Calculated properties

Within r²SCAN, CaHf₂N₄Ti in #74 is found to have a plasma frequency of 4.06 eV, a rms Fermi velocity of 5.08 ×10⁵ m/s, a resistivity times mean free path of 16.2 ×10⁻¹⁶ Ω m², a lowest plasma frequency of 3.73 eV, a highest plasma frequency of 4.54 eV and a resistivity times mean free path along best axis of 13.5 ×10⁻¹⁶ Ω m².
O₇P₂V in #2 was studied in r2SCAN+U, where its magnetisation equals 0.085 T.
AsH₄NO₂ in #14 was studied in r2SCAN+rVV10 shifted to the HSE06 gap, where its refractive index at 589 nm (at 38° from c) equals 1.73, its refractive index at 589 nm (at 35° from a) equals 1.84 and its refractive index at 589 nm (along b) equals 1.85.
Within r²SCAN, IrLa₃Pd₂ in #65 is found to have a volume of 24.1 Å³ per atom.
SrCaCoF6 in P-31c was studied in r2SCAN+U, where its bulk modulus equals 65 GPa.
Mg₅MnO₆ in #12 was studied in r2SCAN+U shifted to the HSE06 gap, where its onset of direct absorption at 1 per μm equals 5.37 eV, its calculated onset above band gap equals 1.12 eV, its onset of direct absorption at 10 per μm equals 6.46 eV, its direct absorption at 589 nm equals 0.00 per μm and its efficiency of an ideal solar cell 0.5 μm thick by direct absorption equals 0.0 %.
Ca₂CuPd in #225 was studied in r²SCAN, where its reflectance (450 nm) equals 50 %, its reflectance (550 nm) equals 68 %, its reflectance (633 nm) equals 76 % and its reflectance (650 nm) equals 77 %.
CaCl₂H₆N₂ in #74 was studied in r2SCAN+rVV10, where its hole mass (along b) equals 0.84 m_e, its hole mass (along c) equals 3.4 m_e and its hole mass (along a) equals 3.5 m_e.
TlCo(SO4)2 in C2/m was studied in r2SCAN+U, where its electron effective mass equals 6.40 electron masses.
Within r2SCAN+rVV10, AuBiSe₃Sr in #11 is found to have an elastic constant (C46) of -5.7 GPa.
Within r²SCAN, Mo₂Ni₃Pt₃ in #71 is found to have a net spin moment (with spin-orbit coupling) of 0.92 μB per formula unit.
Within r²SCAN, AuGaV₂ in #129 is found to have an absorption of a small sphere in water (400 to 700 nm) of 9.3 μm²/μm³ and an absorption of a small sphere in water (700 to 1350 nm) of 3.5 μm²/μm³.
Within r²SCAN, BiO₂Zr₂ in #139 is found to have a permittivity at 633 nm (ε1) of 6.6 and a permittivity at 633 nm (ε2) of 9.0.
Within r²SCAN, Ge₄Li₃Ni₄ in #217 is found to have a volume of 15.8 Å³ per atom.
Within r²SCAN, AgScCr2O8 in I-4m2 is found to have a distance to the next valence band of 0.59 eV.
NSiY₃ in #63 was studied in r²SCAN, where its volume equals 20.9 Å³ per atom.